DFT results

compound; space group; system; method; remark; result
La4NiGa3; Pmm2; neutral La-on-Ni antisite, 32-atom cell, from the pure elements; DFT-HSE06; doubtful: it includes the strain energy of another functional's geometry; formation energy E_f 1.61 eV
FeAsSe; P21/c; (110) surface, 11.8 Å film; r2SCAN+rVV10; doubtful; work function 4.99 eV
LaCu₂(110); I4₁/amd, tetragonal; film 12.7 angstroms in thickness; DFT (LDA); doubtful: it includes the strain energy of another functional's geometry; surface energy per unit area 1.15 J m⁻²
Ru₆CoAg; P4/mmm, tetragonal; Au_{Ag}, substituted fraction x = 1/4; DFT-HSE06; -; density of states N(E) averaged over approximately E_F ± 0.4 eV 0.835 states/eV per atom
Sc5RhAg4; P4/mmm; (101) surface, 9.7 Å film; DFT-HSE06; doubtful: it includes the strain energy of another functional's geometry; surface energy per unit area 1.38 J m⁻²
ordered Ta₀.₇₅Nb₀.₂₅Au₂; Immm, orthorhombic; -; DFT-PBEsol; -; ΔE_f -0.14 eV per atom
ordered AgIn₀.₅Ga₀.₅Te₂(100); I4̄2m, tetragonal; film 15.7 angstroms in thickness; DFT-PBEsol; -; surface energy per unit area 0.49 J m⁻²
Sc₂Zn₂O₅; R3m, rhombohedral; Pb_{Sc} (5-fold site), substituted fraction x = 1/8; DFT-r2SCAN; -; "length of lattice vector a 3.382 Å; c lattice constant 34.12 Å; mean dopant–neighbour distance over the 5 closest atoms 2.187 Å; change in cell volume per atom 2.625 %"